First-principles data

CoNa6F8 (Fm-3m) by r2SCAN+U → mean Bader atomic volume of sodium 8.0 Å^3, mean Bader atomic volume of cobalt 9.1 Å^3, mean Bader atomic volume of fluorine 16.5 Å^3
Co9Nb2Sc (R-3m) by DFT (r2SCAN) → magnitude of the Nb quadrupole coupling constant 48.9 MHz, position of the highest-frequency peak in the niobium NQR spectrum 8.15 MHz